Calculated properties

Formula; Symmetry; Method; Result
Y3Zn4Ga4; Immm; DFT-r2SCAN; energy of formation -0.6 eV per atom
Sc6MnAl2; P-62m; DFT-r2SCAN; "electrons per atom (filled shells, Sc 3d) 1.8; band centre from the Fermi level (filled shells, Sc 3d) -1.21 eV; electrons per atom (filled shells, Mn 3d) 5.6; band centre from the Fermi level (filled shells, Mn 3d) -3.03 eV; electrons per atom (filled shells, Al 3p) 2.7; band centre from the Fermi level (filled shells, Al 3p) -1.81 eV"
AgCoF5; C2/c; r²SCAN+U; "field gradient Vzz (Ag) -16.0 ×10²¹ V/m²; field gradient's asymmetry (Ag) 0.17; field gradient Vzz (Co) 18.8 ×10²¹ V/m²; field gradient's asymmetry (Co) 0.01; quadrupole coupling size (Co) 191 MHz; highest NQR line (Co) 40.9 MHz"
Nb2W2Mo3; C2/m; DFT-r2SCAN; "permittivity at 633 nm (ε1) -2.8; permittivity at 633 nm (ε2) 26"